{"compound": "Zn5Hg2S6Se", "space_group": "R3m, rhombohedral", "system": "biaxial ε∥ = -2.25%, (0001) plane", "method": "MACE-MPA-0 (machine-learned potential)", "V/N [Å³/atom]": 21.8}
{"compound": "B6N5As", "space_group": "R32, rhombohedral", "method": "HSE06@PBE", "calculated band gap [eV]": 2.41}
{"compound": "T′-CuPr2O4", "system": "biaxial ε∥ = +1%, (001) plane", "experiment": "unstrained CuPr2O4 (I4/mmm): ordered moment = 0.4 μB (for Cu, neutron scattering)", "method": "DFT-PBE", "mean density of states in a window of roughly ±0.2 eV centred on EF [states/eV per atom]": 1.743, "spin polarization near EF [%]": 95.44, "maximum local spin moment [Bohr magnetons]": 1.715, "ΔE vs. the undeformed cell [meV/atom]": 2.744, "mean in-plane stress (negative in compression) [GPa]": 3.598}
{"compound": "ZnMgSe2", "space_group": "P3m1, trigonal", "method": "SevenNet-0 (machine-learned potential)", "isotropic shear modulus μ (Hill approximation) [GPa]": 18.55, "aggregate Young's modulus Y (VRH) [GPa]": 49.52, "C11 [GPa]": 75.12, "C12 [GPa]": 39.64, "C13 [GPa]": 32.45, "C33 [GPa]": 90.88}
{"compound": "Al2MgO4", "space_group": "R3m, rhombohedral", "method": "DFT-PBEsol", "calculated direct gap Eg,dir [eV]": 4.498}
{"compound": "Cr2YRbO6", "space_group": "P4/mmm, tetragonal", "method": "DFT-PBE", "calculated band gap [eV]": 0.00}
{"compound": "InPO4", "space_group": "P3_121, trigonal", "system": "shear strain of +1.5% between the [1-100] and [11-20] directions", "method": "r²SCAN+rVV10", "remark": "doubtful: the result may have an error that comes from the set-up or the analysis", "directionally averaged hole effective mass (harmonic mean) [m0]": 6.012}
{"compound": "CrWO6", "space_group": "P4cc, tetragonal", "method": "DFT-PBEsol", "formation energy per atom [eV/atom]": -1.84}